Simulation summary

Calculations on Cu(CF3C(O)CC(CF3)O)(cod) adsorbed on Al/Cu-terminated θ-CuAl2(101) (cod: 1,5-cyclooctadiene) with rev-vdW-DF2 (remark: some starts fell apart, so it may be short-lived) yield a shortest Cu–Al bond length between adsorbate and surface of 2.51 angstrom, a shortest Cu_ads–Cu_surf distance of 2.62 angstrom, a shortest O–Al bond length between adsorbate and surface of 1.78 angstrom, a shortest C–Al bond length between adsorbate and surface of 2.02 angstrom, a shortest C–Cu bond length between adsorbate and surface of 2.10 angstrom and a longest carbon-carbon bond length in the adsorbate of 1.56 angstrom.